Relaxed structures from a DFT study of H2 adsorbed on Si-terminated C54-TiSi2(111) precovered with 17.6 H per nm²

They can include metastable forms and reference structures, such as a clean host or a free molecule. Learned potentials proposed many of the starting structures, and made any amorphous part.

A slab (H26Si48Ti24), relaxed in rev-vdW-DF2 with the first 30 atoms held:
98
Lattice="11.8869 0 0 -3.2621 11.4608 0 0 0 25" pbc="T T F"
Si 0.07 2.651 6
Si 6.014 2.651 6
Si 2.945 6.471 6
Si 8.889 6.471 6
Si -0.123 10.292 6
Si 5.82 10.292 6
Si 3.042 1.896 6.934
Si 8.986 1.896 6.934
Si -0.026 5.716 6.934
Si 5.917 5.716 6.934
Si 2.849 9.536 6.934
Si 8.792 9.536 6.934
Ti 5.072 0.384 7.256
Ti 11.016 0.384 7.256
Ti 2.004 4.204 7.256
Ti 7.947 4.204 7.256
Ti -1.065 8.024 7.256
Ti 4.879 8.024 7.256
Ti -0.968 3.448 8.19
Ti 4.975 3.448 8.19
Ti 1.907 7.269 8.19
Ti 7.85 7.269 8.19
Ti -1.162 11.089 8.19
Ti 4.782 11.089 8.19
Si 1.062 1.936 8.512
Si 7.005 1.936 8.512
Si 3.937 5.757 8.512
Si 9.88 5.757 8.512
Si 0.868 9.577 8.512
Si 6.812 9.577 8.512
Si 4.034 1.199 9.431
Si 9.956 1.202 9.427
Si 0.94 5.031 9.392
Si 6.86 5 9.428
Si -2.093 8.833 9.431
Si 3.814 8.83 9.395
Si 2.899 3.443 9.695
Si 8.843 3.454 9.728
Si -0.135 7.255 9.713
Si 5.794 7.289 9.73
Si 2.694 11.07 9.681
Si 8.692 11.084 9.705
Si -0.039 2.625 10.634
Si 2.834 6.541 10.601
Si 8.841 6.483 10.687
Si 5.787 10.337 10.65
Si 5.865 2.69 10.782
Si -0.279 10.283 10.751
Ti 7.873 1.102 10.916
Ti 1.783 8.799 10.911
Ti 2.044 1.182 11.026
Ti -0.994 4.973 11.032
Ti 4.8 4.995 10.982
Ti 7.795 8.786 11.029
Ti 4.936 0.337 11.939
Ti 10.915 0.424 11.875
Ti 1.742 4.16 11.877
Si 3.691 10.294 11.94
Si 9.7 2.557 12.04
Ti -1.116 7.978 11.954
Ti 4.862 8.02 12.025
Ti 7.886 4.183 12.052
Si 6.704 6.426 12.051
Si 1.042 6.6 12.242
Si 3.874 2.806 12.269
Si -2.252 10.395 12.307
H 9.079 8.657 12.435
H 3.217 0.947 12.451
H -0.064 4.41 12.475
Si 3.453 5.892 13.12
Si 7.029 1.727 13.21
Si 1.021 9.337 13.239
Si 6.846 9.667 13.208
Si 1.113 1.783 13.27
H 9.022 3.301 13.312
Si 10.019 5.681 13.268
H 5.923 7.122 13.326
H 3.622 7.458 13.396
H 5.243 9.339 13.411
H 6.585 11.221 13.395
H 11.432 1.501 13.47
H 6.761 3.297 13.474
H 8.408 5.438 13.479
H -1.987 7.238 13.547
H 0.855 10.899 13.529
H 5.59 1.175 13.581
H 1.038 3.349 13.563
H -0.447 8.866 13.579
H 4.023 2.778 13.771
H -2.045 10.384 13.802
H 7.724 1.345 14.484
H 3.807 5.452 14.522
H 1.694 8.926 14.512
H 1.666 1.33 14.587
H -1.365 5.218 14.603
H 7.353 9.256 14.561
H -1.927 8.995 16.016
H -1.519 8.513 16.425

A slab (H26Si48Ti24), relaxed in rev-vdW-DF2 with the first 30 atoms held:
98
Lattice="11.8869 0 0 -3.2621 11.4608 0 0 0 25" pbc="T T F"
Si 0.07 2.651 6
Si 6.014 2.651 6
Si 2.945 6.471 6
Si 8.889 6.471 6
Si -0.123 10.292 6
Si 5.82 10.292 6
Si 3.042 1.896 6.934
Si 8.986 1.896 6.934
Si -0.026 5.716 6.934
Si 5.917 5.716 6.934
Si 2.849 9.536 6.934
Si 8.792 9.536 6.934
Ti 5.072 0.384 7.256
Ti 11.016 0.384 7.256
Ti 2.004 4.204 7.256
Ti 7.947 4.204 7.256
Ti -1.065 8.024 7.256
Ti 4.879 8.024 7.256
Ti -0.968 3.448 8.19
Ti 4.975 3.448 8.19
Ti 1.907 7.269 8.19
Ti 7.85 7.269 8.19
Ti -1.162 11.089 8.19
Ti 4.782 11.089 8.19
Si 1.062 1.936 8.512
Si 7.005 1.936 8.512
Si 3.937 5.757 8.512
Si 9.88 5.757 8.512
Si 0.868 9.577 8.512
Si 6.812 9.577 8.512
Si 4.034 1.199 9.431
Si 9.956 1.202 9.427
Si 0.94 5.031 9.392
Si 6.86 5 9.428
Si -2.093 8.833 9.431
Si 3.814 8.83 9.395
Si 2.899 3.443 9.695
Si 8.843 3.454 9.728
Si -0.135 7.255 9.713
Si 5.794 7.289 9.73
Si 2.694 11.07 9.681
Si 8.692 11.084 9.705
Si -0.039 2.625 10.634
Si 2.834 6.541 10.601
Si 8.841 6.483 10.687
Si 5.787 10.337 10.65
Si 5.865 2.69 10.782
Si -0.279 10.282 10.751
Ti 7.873 1.102 10.916
Ti 1.783 8.799 10.911
Ti 2.044 1.182 11.027
Ti -0.994 4.973 11.032
Ti 4.8 4.995 10.982
Ti 7.795 8.786 11.029
Ti 4.936 0.337 11.939
Ti 10.915 0.424 11.875
Ti 1.742 4.16 11.877
Si 3.691 10.294 11.94
Si 9.7 2.557 12.04
Ti -1.116 7.978 11.954
Ti 4.862 8.02 12.026
Ti 7.886 4.183 12.052
Si 6.705 6.425 12.051
Si 1.042 6.601 12.242
Si 3.874 2.806 12.268
Si -2.252 10.395 12.309
H 9.079 8.657 12.435
H 3.217 0.947 12.451
H -0.064 4.41 12.475
Si 3.453 5.892 13.12
Si 7.029 1.727 13.21
Si 1.021 9.337 13.239
Si 6.847 9.667 13.209
Si 1.113 1.783 13.27
H 9.022 3.301 13.312
Si 10.019 5.681 13.267
H 5.923 7.122 13.326
H 3.622 7.458 13.396
H 5.245 9.338 13.412
H 6.585 11.221 13.396
H 11.432 1.501 13.47
H 6.761 3.297 13.474
H 8.408 5.437 13.479
H -1.988 7.237 13.546
H 0.855 10.899 13.529
H 5.59 1.174 13.581
H 1.038 3.349 13.563
H -0.447 8.866 13.58
H 4.023 2.778 13.771
H -2.045 10.383 13.804
H 7.724 1.345 14.484
H 3.807 5.452 14.522
H 1.694 8.926 14.513
H 1.666 1.331 14.587
H -1.365 5.219 14.602
H 7.355 9.256 14.561
H -1.918 8.838 16.052
H -1.477 8.368 16.439

A slab (H26Si48Ti24), relaxed in rev-vdW-DF2 with the first 30 atoms held:
98
Lattice="11.8869 0 0 -3.2621 11.4608 0 0 0 25" pbc="T T F"
Si 0.07 2.651 6
Si 6.014 2.651 6
Si 2.945 6.471 6
Si 8.889 6.471 6
Si -0.123 10.292 6
Si 5.82 10.292 6
Si 3.042 1.896 6.934
Si 8.986 1.896 6.934
Si -0.026 5.716 6.934
Si 5.917 5.716 6.934
Si 2.849 9.536 6.934
Si 8.792 9.536 6.934
Ti 5.072 0.384 7.256
Ti 11.016 0.384 7.256
Ti 2.004 4.204 7.256
Ti 7.947 4.204 7.256
Ti -1.065 8.024 7.256
Ti 4.879 8.024 7.256
Ti -0.968 3.448 8.19
Ti 4.975 3.448 8.19
Ti 1.907 7.269 8.19
Ti 7.85 7.269 8.19
Ti -1.162 11.089 8.19
Ti 4.782 11.089 8.19
Si 1.062 1.936 8.512
Si 7.005 1.936 8.512
Si 3.937 5.757 8.512
Si 9.88 5.757 8.512
Si 0.868 9.577 8.512
Si 6.812 9.577 8.512
Si 4.033 1.199 9.431
Si 9.956 1.202 9.427
Si 0.94 5.031 9.393
Si 6.86 5 9.428
Si -2.093 8.833 9.431
Si 3.814 8.83 9.395
Si 2.899 3.443 9.695
Si 8.843 3.454 9.728
Si -0.135 7.255 9.714
Si 5.794 7.289 9.73
Si 2.694 11.07 9.68
Si 8.692 11.084 9.706
Si -0.04 2.625 10.634
Si 2.834 6.54 10.601
Si 8.841 6.484 10.687
Si 5.787 10.337 10.65
Si 5.865 2.69 10.781
Si -0.28 10.282 10.752
Ti 7.873 1.102 10.916
Ti 1.783 8.799 10.912
Ti 2.044 1.182 11.027
Ti -0.995 4.973 11.032
Ti 4.8 4.995 10.982
Ti 7.795 8.786 11.029
Ti 4.936 0.337 11.936
Ti 10.915 0.424 11.875
Ti 1.742 4.16 11.877
Si 3.691 10.294 11.939
Si 9.7 2.557 12.04
Ti -1.115 7.978 11.957
Ti 4.862 8.02 12.026
Ti 7.885 4.183 12.052
Si 6.704 6.425 12.05
Si 1.042 6.6 12.243
Si 3.874 2.806 12.268
Si -2.252 10.396 12.31
H 9.079 8.657 12.434
H 3.218 0.948 12.452
H -0.063 4.411 12.474
Si 3.454 5.891 13.12
Si 7.027 1.727 13.209
Si 1.024 9.34 13.239
Si 6.847 9.667 13.209
Si 1.112 1.784 13.269
H 9.021 3.301 13.312
Si 10.018 5.679 13.268
H 5.923 7.122 13.326
H 3.622 7.457 13.396
H 5.244 9.338 13.412
H 6.585 11.221 13.396
H 11.43 1.503 13.47
H 6.759 3.297 13.473
H 8.407 5.436 13.479
H 0.857 10.901 13.525
H 5.588 1.175 13.576
H 1.037 3.35 13.562
H -1.988 7.236 13.551
H -0.443 8.867 13.584
H 4.023 2.78 13.771
H -2.045 10.382 13.805
H 7.719 1.344 14.485
H 3.809 5.45 14.522
H 1.7 8.932 14.512
H 1.662 1.333 14.588
H -1.366 5.214 14.602
H 7.356 9.255 14.56
H 4.174 1.14 15.99
H 4.638 0.794 16.47

A slab (H26Si48Ti24), relaxed in rev-vdW-DF2 with the first 30 atoms held:
98
Lattice="11.8869 0 0 -3.2621 11.4608 0 0 0 25" pbc="T T F"
Si 0.07 2.651 6
Si 6.014 2.651 6
Si 2.945 6.471 6
Si 8.889 6.471 6
Si -0.123 10.292 6
Si 5.82 10.292 6
Si 3.042 1.896 6.934
Si 8.986 1.896 6.934
Si -0.026 5.716 6.934
Si 5.917 5.716 6.934
Si 2.849 9.536 6.934
Si 8.792 9.536 6.934
Ti 5.072 0.384 7.256
Ti 11.016 0.384 7.256
Ti 2.004 4.204 7.256
Ti 7.947 4.204 7.256
Ti -1.065 8.024 7.256
Ti 4.879 8.024 7.256
Ti -0.968 3.448 8.19
Ti 4.975 3.448 8.19
Ti 1.907 7.269 8.19
Ti 7.85 7.269 8.19
Ti -1.162 11.089 8.19
Ti 4.782 11.089 8.19
Si 1.062 1.936 8.512
Si 7.005 1.936 8.512
Si 3.937 5.757 8.512
Si 9.88 5.757 8.512
Si 0.868 9.577 8.512
Si 6.812 9.577 8.512
Si 4.034 1.199 9.431
Si 9.956 1.202 9.427
Si 0.94 5.031 9.392
Si 6.86 5 9.429
Si -2.093 8.833 9.431
Si 3.814 8.83 9.395
Si 2.899 3.443 9.695
Si 8.843 3.454 9.728
Si -0.135 7.255 9.713
Si 5.794 7.289 9.73
Si 2.694 11.07 9.681
Si 8.692 11.084 9.705
Si -0.039 2.625 10.635
Si 2.834 6.54 10.601
Si 8.841 6.483 10.687
Si 5.787 10.337 10.65
Si 5.865 2.69 10.782
Si -0.279 10.282 10.751
Ti 7.873 1.102 10.916
Ti 1.783 8.799 10.912
Ti 2.045 1.182 11.027
Ti -0.995 4.973 11.032
Ti 4.8 4.996 10.982
Ti 7.795 8.786 11.03
Ti 4.935 0.337 11.939
Ti 10.915 0.424 11.875
Ti 1.742 4.16 11.877
Si 3.691 10.294 11.94
Si 9.7 2.557 12.04
Ti -1.117 7.978 11.953
Ti 4.862 8.021 12.025
Ti 7.886 4.183 12.052
Si 6.704 6.426 12.052
Si 1.041 6.6 12.242
Si 3.874 2.807 12.268
Si -2.252 10.396 12.309
H 9.079 8.656 12.436
H 3.216 0.945 12.452
H -0.064 4.411 12.475
Si 3.452 5.892 13.12
Si 7.029 1.727 13.21
Si 1.021 9.337 13.239
Si 6.846 9.667 13.209
Si 1.113 1.784 13.27
H 9.022 3.301 13.312
Si 10.019 5.681 13.267
H 5.922 7.122 13.326
H 3.621 7.459 13.395
H 5.243 9.338 13.412
H 6.584 11.222 13.395
H 11.431 1.502 13.47
H 6.761 3.297 13.474
H 8.408 5.437 13.479
H -1.988 7.237 13.545
H 0.855 10.898 13.529
H 5.59 1.175 13.581
H 1.038 3.35 13.562
H -0.447 8.866 13.58
H 4.023 2.778 13.771
H -2.044 10.382 13.805
H 7.724 1.345 14.484
H 3.805 5.453 14.523
H 1.695 8.925 14.512
H 1.665 1.332 14.587
H -1.365 5.219 14.602
H 7.352 9.257 14.562
H -1.984 8.862 16.058
H -1.52 8.365 16.379

A slab (H26Si48Ti24), relaxed in rev-vdW-DF2 with the first 30 atoms held:
98
Lattice="11.8869 0 0 -3.2621 11.4608 0 0 0 25" pbc="T T F"
Si 0.07 2.651 6
Si 6.014 2.651 6
Si 2.945 6.471 6
Si 8.889 6.471 6
Si -0.123 10.292 6
Si 5.82 10.292 6
Si 3.042 1.896 6.934
Si 8.986 1.896 6.934
Si -0.026 5.716 6.934
Si 5.917 5.716 6.934
Si 2.849 9.536 6.934
Si 8.792 9.536 6.934
Ti 5.072 0.384 7.256
Ti 11.016 0.384 7.256
Ti 2.004 4.204 7.256
Ti 7.947 4.204 7.256
Ti -1.065 8.024 7.256
Ti 4.879 8.024 7.256
Ti -0.968 3.448 8.19
Ti 4.975 3.448 8.19
Ti 1.907 7.269 8.19
Ti 7.85 7.269 8.19
Ti -1.162 11.089 8.19
Ti 4.782 11.089 8.19
Si 1.062 1.936 8.512
Si 7.005 1.936 8.512
Si 3.937 5.757 8.512
Si 9.88 5.757 8.512
Si 0.868 9.577 8.512
Si 6.812 9.577 8.512
Si 4.033 1.199 9.431
Si 9.956 1.202 9.427
Si 0.94 5.031 9.392
Si 6.86 5 9.428
Si -2.093 8.833 9.431
Si 3.814 8.83 9.395
Si 2.899 3.443 9.694
Si 8.843 3.454 9.728
Si -0.135 7.255 9.714
Si 5.793 7.289 9.73
Si 2.694 11.07 9.681
Si 8.692 11.084 9.706
Si -0.039 2.625 10.634
Si 2.835 6.541 10.6
Si 8.841 6.484 10.687
Si 5.787 10.337 10.65
Si 5.865 2.69 10.781
Si -0.28 10.282 10.752
Ti 7.873 1.102 10.916
Ti 1.783 8.799 10.912
Ti 2.044 1.182 11.027
Ti -0.995 4.973 11.032
Ti 4.8 4.995 10.981
Ti 7.794 8.786 11.029
Ti 4.936 0.337 11.938
Ti 10.915 0.424 11.875
Ti 1.743 4.16 11.877
Si 3.691 10.294 11.94
Si 9.7 2.557 12.04
Ti -1.115 7.977 11.957
Ti 4.862 8.02 12.026
Ti 7.884 4.183 12.05
Si 6.704 6.425 12.05
Si 1.043 6.6 12.241
Si 3.874 2.806 12.269
Si -2.252 10.395 12.31
H 9.079 8.656 12.435
H 3.217 0.947 12.452
H -0.063 4.409 12.474
Si 3.452 5.891 13.118
Si 7.029 1.727 13.21
Si 1.024 9.338 13.24
Si 6.847 9.667 13.209
Si 1.113 1.785 13.27
H 9.02 3.301 13.311
Si 10.013 5.678 13.265
H 5.923 7.122 13.326
H 3.621 7.457 13.395
H 5.244 9.338 13.412
H 6.585 11.22 13.396
H 11.432 1.503 13.471
H 6.76 3.297 13.473
H 8.402 5.438 13.477
H 0.856 10.9 13.529
H 5.59 1.175 13.581
H 1.039 3.351 13.563
H -1.988 7.234 13.553
H -0.443 8.864 13.586
H 4.023 2.779 13.771
H -2.045 10.38 13.805
H 7.723 1.346 14.484
H 3.805 5.451 14.521
H 1.702 8.93 14.511
H 1.666 1.333 14.588
H -1.376 5.209 14.6
H 7.356 9.255 14.56
H 0.76 6.101 15.952
H 1.4 6.308 16.287

A slab (H24Si48Ti24), relaxed in rev-vdW-DF2 with the first 30 atoms held:
96
Lattice="11.8869 0 0 -3.2621 11.4608 0 0 0 25" pbc="T T F"
Si 0.07 2.651 6
Si 6.014 2.651 6
Si 2.945 6.471 6
Si 8.889 6.471 6
Si -0.123 10.292 6
Si 5.82 10.292 6
Si 3.042 1.896 6.934
Si 8.986 1.896 6.934
Si -0.026 5.716 6.934
Si 5.917 5.716 6.934
Si 2.849 9.536 6.934
Si 8.792 9.536 6.934
Ti 5.072 0.384 7.256
Ti 11.016 0.384 7.256
Ti 2.004 4.204 7.256
Ti 7.947 4.204 7.256
Ti -1.065 8.024 7.256
Ti 4.879 8.024 7.256
Ti -0.968 3.448 8.19
Ti 4.975 3.448 8.19
Ti 1.907 7.269 8.19
Ti 7.85 7.269 8.19
Ti -1.162 11.089 8.19
Ti 4.782 11.089 8.19
Si 1.062 1.936 8.512
Si 7.005 1.936 8.512
Si 3.937 5.757 8.512
Si 9.88 5.757 8.512
Si 0.868 9.577 8.512
Si 6.812 9.577 8.512
Si 4.034 1.199 9.431
Si 9.956 1.202 9.427
Si 0.94 5.031 9.392
Si 6.86 5 9.428
Si -2.093 8.833 9.431
Si 3.814 8.83 9.395
Si 2.899 3.443 9.695
Si 8.843 3.454 9.728
Si -0.135 7.255 9.713
Si 5.794 7.289 9.73
Si 2.694 11.07 9.681
Si 8.692 11.084 9.705
Si -0.039 2.625 10.634
Si 2.834 6.541 10.601
Si 8.841 6.483 10.687
Si 5.787 10.337 10.65
Si 5.865 2.69 10.782
Si -0.279 10.283 10.751
Ti 7.873 1.102 10.916
Ti 1.783 8.799 10.911
Ti 2.044 1.182 11.026
Ti -0.994 4.973 11.032
Ti 4.8 4.995 10.982
Ti 7.795 8.786 11.029
Ti 4.936 0.337 11.939
Ti 10.915 0.424 11.875
Ti 1.742 4.16 11.877
Si 3.691 10.294 11.94
Si 9.7 2.557 12.04
Ti -1.116 7.978 11.954
Ti 4.862 8.02 12.025
Ti 7.886 4.183 12.052
Si 6.704 6.426 12.051
Si 1.042 6.6 12.242
Si 3.874 2.806 12.268
Si -2.252 10.395 12.307
H 9.079 8.657 12.435
H 3.217 0.947 12.451
H -0.064 4.41 12.475
Si 3.453 5.892 13.12
Si 7.029 1.727 13.21
Si 1.021 9.337 13.239
Si 6.846 9.667 13.208
Si 1.113 1.783 13.27
H 9.022 3.301 13.312
Si 10.019 5.681 13.268
H 5.923 7.122 13.326
H 3.622 7.458 13.396
H 5.243 9.339 13.411
H 6.585 11.221 13.395
H 11.432 1.501 13.47
H 6.761 3.297 13.474
H 8.408 5.438 13.479
H -1.987 7.238 13.547
H 0.855 10.899 13.529
H 5.59 1.175 13.581
H 1.038 3.349 13.563
H -0.447 8.866 13.579
H 4.023 2.778 13.771
H -2.045 10.384 13.802
H 7.724 1.345 14.484
H 3.807 5.452 14.522
H 1.694 8.926 14.512
H 1.666 1.33 14.587
H -1.365 5.218 14.603
H 7.353 9.256 14.561
